DFT results

Task: estimate the r2SCAN result for Ni6In2N (Fm-3m).
Answer: density 9.231 g/cm³, mean distance to the nearest neighbour 2.067 Å, lattice constant a 7.540 Å and mean distance from the Ni site to its first shell of neighbours 1.897 Å

Task: estimate the r2SCAN result for Ba2Ni2SnSbGe4 (Amm2).
Answer: density 6.905 g/cm³, mean distance to the nearest neighbour 2.684 Å, lattice constant a 6.563 Å, lattice constant b 6.549 Å, lattice constant c 10.33 Å and mean distance from the Ni site to its 5 nearest neighbours 2.498 Å